DFT-r2SCAN run on LaMg2Ga4 in Immm finished: L* value = 78, CIELAB a* (+ red, − green) = 1, b* = -4, CIELAB chroma C* = 4
DFT-r2SCAN run on Ga2Al3 in R-3m finished: formation enthalpy = 0.07 eV per atom
r2SCAN+rVV10 run on NpPb2Li3Se6 in C2/m, #12 finished: distance between the nearest lithium and selenium atoms = 2.76 angstrom, distance between the nearest neptunium and selenium atoms = 2.81 angstrom, distance between the nearest lead and selenium atoms = 2.97 angstrom
DFT-r2SCAN run on Ir4Sr2GeSb3 in P-4m2, #115 finished: Ir 5d PDOS per atom integrated over occupied states = 8.3, occupied Ir 5d band center relative to the Fermi level = -2.89 eV, Ge 4s PDOS per atom integrated over occupied states = 1.5, occupied Ge 4s band center relative to the Fermi level = -8.95 eV, Ge 4p PDOS per atom integrated over occupied states = 2.9, occupied Ge 4p band center relative to the Fermi level = -3.60 eV
r2SCAN+U run on Al2NiTeO6 in C2/c, #15 finished: Curie–Weiss temperature = 1.1 K
DFT-r2SCAN run on Mg8PdPt2 in Immm finished: energy width ΔE of the hyperbolic window = 0.00 eV, ⟨ε2^inter⟩ (800–2500 nm) = 42
DFT-r2SCAN run on Y8CP3Se3 in R-3m, #166 finished: electronic DOS at the Fermi energy = 0.44 per eV per atom
DFT-r2SCAN run on Pt3Mg2Sc2 in R-3m, #166 (remark: metallic, and in good metals electrons carry most of the heat) finished: electronic thermal conductivity from the Wiedemann–Franz law at 300 K = 46 W m⁻¹ K⁻¹, K/μ = 2.60, longitudinal acoustic velocity = 4.22 km/s, vt = 2.13 km/s, mean sound velocity vm = 2.38 km/s, Debye temperature (ΘD) = 268 K, minimum phonon thermal conductivity = 0.67 W m⁻¹ K⁻¹
DFT-r2SCAN run on NbHf2Ge6 in C222, #21 finished: electronic DOS at the Fermi energy = 0.27 per eV per atom
r2SCAN+rVV10 run on MgTlSbTe3 in P2_1/m, #11 finished: average volume per atom = 33.8 Å3/atom
r2SCAN+rVV10 run on Ge3S2Cl2 in C2/m, #12 finished: me* = 0.31 m0
DFT-r2SCAN run on TaSnScO6 in P4_2nm, #102 finished: mean Bader basin volume V_Bader of Sc = 8.4 Å^3, mean Bader basin volume V_Bader of Sn = 9.8 Å^3, mean Bader basin volume V_Bader of Ta = 9.0 Å^3, mean Bader basin volume V_Bader of O = 13.4 Å^3
DFT-r2SCAN run on Sn3Pd4NiSr2 in P-4m2, #115 finished: elastic stiffness C11 = 105 GPa, elastic stiffness C12 = 54.6 GPa, elastic stiffness C13 = 78.9 GPa, elastic stiffness C33 = 112 GPa, elastic stiffness C44 = 20.0 GPa, elastic stiffness C66 = 14.1 GPa
DFT-r2SCAN run on Nb4KO6 in P4/mmm, #123 finished: formation enthalpy = -2.48 eV per atom
DFT-r2SCAN run on Sr2PtGa7 in P-4m2 finished: theoretical density = 6.97 g/cm³
DFT-r2SCAN run on AlNi4La in P-6m2, #187 finished: PDOS(EF) of lanthanum 5d orbitals per eV per atom of La = 0.41, PDOS(EF) of lanthanum 4f orbitals per eV per atom of La = 0.058, PDOS(EF) of nickel 3d orbitals per eV per atom of Ni = 0.54, PDOS(EF) of aluminum 3p orbitals per eV per atom of Al = 0.36
DFT-r2SCAN run on NiHf4Si in P4/mcc, #124 finished: (ρλ)_max (worst transport axis) = 28.1 ×10⁻¹⁶ Ω m², transport spin polarisation = 5 %
DFT-r2SCAN run on Ba2Ge in Fm-3m, #225 finished: r²SCAN bandgap excluding SOC = 0.17 eV
r2SCAN+rVV10 run on NbAgK2S4 in Fddd, #70 finished: splitting of the top two valence bands = 0.41 eV
DFT-r2SCAN run on Pd7Sc4Ge6 in Im-3m, #229 finished: mean Bader basin volume V_Bader of Sc = 11.1 Å^3, mean Bader basin volume V_Bader of Pd = 18.6 Å^3, mean Bader basin volume V_Bader of Ge = 18.0 Å^3
r2SCAN+U run on Ba2FeO3F in P4/nmm finished: me* = 37.00 m0
DFT-r2SCAN run on AlPtCa2O6 in P2_1/c, #14 finished: imaginary dielectric function ε2 (interband only) at 3 eV = 1.9, imaginary dielectric function ε2 (interband only) at 5 eV = 5.5
r2SCAN+U run on UIn3I7 in P1, #1 finished: In 5s PDOS per atom integrated over occupied states = 1.9, normalized first moment of the occupied In 5s projected density of states about the VBM = -2.81 eV, In 5p PDOS per atom integrated over occupied states = 1.0, U 6d PDOS per atom integrated over occupied states = 2.3, U 5f PDOS per atom integrated over occupied states = 2.8, normalized first moment of the occupied U 5f projected density of states about the VBM = -1.46 eV
DFT-r2SCAN run on MoSc2Ba3O9 in P-3m1, #164 finished: electron DOS mass mde = 4.6 m0, CB effective density of states at 300 K = 2.5e+20 per cm³, energy of the next conduction band above the lowest one = 0.06 eV, mh = 2.3 m0, mdh* = 3.0 m0, Nv at 300 K = 1.3e+20 per cm³